BaCaCuN (Cmcm); DFT (PBEsol); volume per atom: 22.4 Å3/atom
InGaS2 (C2/c); DFT (PBEsol); volume per atom: 23.2 Å3/atom